Computed values

rhombohedral rubidium hydrogen sulfide (RbHS) in R3m, #160, (11-20) face, 12.9 Å thick film / HSE12s / electron affinity: 1.43 eV
Ir4Rh4Ni in I4/mmm / PET-OMat-S (machine-learned potential) / bulk modulus: 277 GPa